Task: estimate the HSE12s result for the Ga4Al2AsSb5(100) surface in C2 (6.4 Å slab).
Answer: computed smallest direct gap 0.572 eV

Task: estimate the vdW-DF-cx result for a Hf dopant on a Sr site (HfSr) in SrPdZnGa in R3m (1 in every 8 substituted).
Answer: density of states within about 0.4 eV of the Fermi level 0.494 states/eV per atom

Q: What does TASK give for neutral Fe on the Ta site (FeTa) in TaRuFeAl in F-43m (calculated in a cell of 32 atoms) (remark: doubtful: the moment doesn't fit the electron count, so bands are partly filled on this k-mesh)?
A: The net spin moment of the cell is 6.778 μB and the largest spin moment on one atom is 3.244 μB.

Q: What does GGA-PBEsol give for a neutral Sr vacancy (VSr) in Sr2CaPd3Sb4 in P-4m2 (30-atom supercell, elemental reference states)?
A: The defect formation energy is 3.40 eV.

Task: estimate the SevenNet-l3i5 (machine-learned potential) result for a La dopant on a vanadium site (La_V) in hexagonal vanadium diboride (1 in every 8 substituted).
Answer: substitution energy 4.37 eV

Task: estimate the r2SCAN+SOC result for substitutional Mo (MoPt) in Pt (platinum) in Fm-3m (1 in every 27 substituted) (remark: doubtful).
Answer: substitution energy -1.47 eV

Task: estimate the MS-B86bl result for a Cs dopant on a K site (CsK) in KAuBr6 in P-1 (1 in every 4 substituted) (remark: doubtful: it includes the strain energy of another functional's geometry).
Answer: substitution energy -0.27 eV

Task: estimate the r2SCAN+rVV10 result for Pt substituting for Ir (next to 7 Ir and 5 Ti) in TiIr2 in C2/m (1 in 24).
Answer: density of states within about 0.4 eV of the Fermi level 0.555 states/eV per atom

Q: What does HISS give for the (100) surface of Rh3In in I4/mmm (7.9 Å film)?
A: The density of states within about 0.2 eV of the Fermi level is 0.579 states/eV per atom.

Task: estimate the r²SCAN result for the neutral In self-interstitial (In_i) in Cr4InGeC2 in P-6m2 (calculated in a cell of 32 atoms) (remark: doubtful).
Answer: density of states within about 0.4 eV of the Fermi level 0.516 states/eV per atom, spin polarisation near the Fermi level 17.22 %, net spin moment of the cell 17.6 μB and largest spin moment on one atom 2.023 μB

Task: estimate the HSE result for BC2V6 in R-3 (remark: doubtful: it includes the strain energy of another functional's geometry).
Answer: energy of formation -0.53 eV per atom

Task: estimate the PET-MAD-S 1.6 (machine-learned potential) result for the SrH4N2(001) surface in I41/amd (13.6 Å slab).
Answer: surface energy 0.41 J/m²